Calculated properties

Crystal  System  Functional  off-centre shift of indium relative to the lattice site [Å]
Si (silicon)  substitutional In impurity (InSi), q = -1  r²SCAN  0.00